Within BLYP, MnFeAu4Pd3 [Cm, #8] (remark: doubtful: it includes the strain energy of another functional's geometry) is found to have an E_mix (ref. Mn2Au4Pd3 and Fe2Au4Pd3, both C2/m) of -0.651 meV atom⁻¹.